Computed values

CoNi3Pd4 (R3m) / DFT-r2SCAN / V/N 13.1 Å^3/atom
Ti$_{8}$SiC$_{3}$ (R$\bar{3}$m) / DFT-r2SCAN / V/N 14.8 Å^3/atom
Cu$_{2}$CdSiTe$_{4}$ (Ama2) / DFT-PBEsol / V/N 27.4 Å^3/atom
ordered SrAgP$_{0.5}$Sb$_{0.5}$ (P$\bar{6}$m2), (10$\bar{1}$0)-plane biaxial strain: +4.5% / DFT-HSE06 / V/N 27.9 Å^3/atom